r2SCAN meta-GGA gives Cd2Zn2SSe3 [Amm2] (remark: without LO-TO splitting) a highest-frequency Γ mode without LO–TO splitting of 268 cm-1. r2SCAN+D3(BJ) predicts that ZrNbSe4 [P2/m] has a calculated band gap E_g of 0.00 eV. GGA-PBEsol predicts that full-Heusler ScPd2Sn has a formation energy from the elements of -0.91 eV/atom. r2SCAN meta-GGA predicts that Al4SnSiSe2 [I-4] has an a-axis lattice constant of 5.833 Å, a lattice parameter c of 11.81 Å, a density of 3.410 g/cm^3 and a nearest-neighbor distance averaged over all atoms of 2.486 Å.